{"formula": "reaction of the F⁻ anion with the silicon nitride model compound Si(NH2)2(OH)-N(SiH3)2 to break the Si–N bond under aqueous conditions", "case": "3 further explicit waters, etchant at 1 mol/L, associative path", "xc": "ωB97M-V/SMD//B3LYP-D4", "remark": "this method missed its lab check; the change with temperature is unreliable; ωB97M-V's Si-N barriers are far below those from measured etch rates", "effective activation Gibbs energy at 80 °C (maximum rise above the lowest preceding minimum, reactants included) [kJ/mol]": 98.8, "common logarithm of the transition-state theory (TST) rate per bond per second in 1 molar etchant at 80 °C": -1.7}